GaIn₃P₃As (space group No. 38), Ga-site Hg, sublattice concentration 1/4; r2SCAN; substitutional energy 1.7 eV
TiInTl₂Cl₆ (space group No. 148); MACE-MPA-0 (machine-learned potential); C44 6.45 GPa; ν_H 0.373; aggregate compressional wave velocity V_P 2.351 km/s; polycrystalline transverse sound velocity 1.059 km/s; Debye characteristic temperature from elastic data 112.8 K
ZnNi₂Mn (space group No. 123), neutral vacancy on the Mn sublattice, 32-atom host supercell, chemical potentials taken from the elemental phases; PET-OMat-S (machine-learned potential) (remark: doubtful: it relaxed to a cell whose proportions differ from the given one's by over 8%); E_f 1.6 eV
Ru₄NbY₃ (space group No. 123), (110) surface, 11.6 Å thick layer; HSE06 (remark: doubtful: it includes the strain energy of another functional's geometry); surface energy per unit area 1.8 J/m²